Simulation summary

We ran B3LYP-D4/C-PCM on the intermediate in the aqueous cleavage of the Si-O bond of Si(CH3)(OH)2-OSiH3 (a cluster model of a low-k organosilicate) by H3PO4 (6 further explicit waters, etchant at 1 mol/L, associative path; at this point: adduct) (remark: a structure keeps a stray imaginary mode) and found that its Si-O distance (bond to the leaving group) is 2.053 Å. We ran B3LYP-D4/C-PCM on the first transition state in the aqueous cleavage of the Si-O bond of Si(CH2CH2CF3)(CH3)2-OSiH3 (a cluster model of a silylated oxide or low-k film) by F⁻ (3 further explicit waters, etchant at 1 mol/L, associative path; at this point: Si-F forms) and found that its Si-O distance (bond to the leaving group) is 1.754 Å, its magnitude of the imaginary frequency is 107 cm-1, its Si-F distance (forming bond) is 2.303 Å and its angle between the forming bond and the bond to the leaving group is 172 degrees.